Simulation summary

β-Si3N4(0001) with F and NH coverages of 6.0 and 6.0 nm⁻², recoil ejection of H from the surface, kick 50° from the outward normal at a random open azimuth to the H atom, which has 1 H-N bond to the surface and lies 0.45 Å below the highest atom, 1.50 nm² cell at 0 K, one trajectory after a recoil of 7.674 eV
functional: r2SCAN molecular dynamics
restoring force on the hydrogen atom at t = 2.5 fs: 4.99 eV/Å
restoring force on the hydrogen atom at t = 14.07 fs: -0.27 eV/Å
restoring force on the hydrogen atom at t = 23.62 fs: -0.20 eV/Å
restoring force on the hydrogen atom at t = 29.57 fs: -0.38 eV/Å
restoring force on the hydrogen atom at t = 34.5 fs: -0.05 eV/Å
restoring force on the hydrogen atom at t = 39.26 fs: 0.03 eV/Å